Simulation summary

Task: estimate the r²SCAN result for Rh on In's site in InAlP2 (P-4m2) (remark: the spin is unsure).
Answer: unpaired electrons (charge +2) 0.0, unpaired electrons (charge +1) 1 and local moment on the Rh atom (charge +1, in its PAW sphere) 0.43 μB